At the DFT (PBEsol) level, monoclinic Cd3Hg3S4Se2 (space group Cm, #8) shows an enthalpy of formation of -0.39 eV per atom.
At the r²SCAN+rVV10 level, monoclinic Sn4SSeTe2 (space group Pm, #6) (remark: doubtful: it includes the strain energy of another functional's geometry) shows an enthalpy of formation of -0.35 eV per atom.